Calculated properties

Crystal & System & Method & IAO partial charge of Ag [e] & Mean intrinsic atomic orbital charge per imidazole ligand [e] & Most positive H atomic charge (IAO) [e] \\
\hline
aqueous [Ag(C3H4N2)2]⁺ & linear, singlet, ligand bound by 2 ring N, protonated at ring N ×2; ligand, in any protonation state: imidazole & ωB97M-V/SMD//B3LYP-D4 with no outer waters & 0.65 & 0.17 & 0.376 \\